Calculations on Y2AuAl (Fm-3m) with r²SCAN yield a G of 31 GPa and a Young's modulus of elasticity of 82 GPa.
With r²SCAN, we obtain for tetragonal sodium metatantalate (P4/mbm) a G of 121 GPa and a Young's modulus of elasticity of 288 GPa.
Calculations on AgCd2InS4 (Cm) with r2SCAN+rVV10 yield a G of 14 GPa and a Young's modulus of elasticity of 40 GPa.
With r²SCAN, we obtain for BaO8SrY4 (Pmc21) a G of 66 GPa and a Young's modulus of elasticity of 167 GPa.